Computed values

| Crystal | Symmetry | Case | Theory | Substitution energy [eV] |
|---|---|---|---|---|
| CaMoO4 | I41/amd | V substituting for Mo, 1 in 6 | r2SCAN+rVV10 | 1.07 |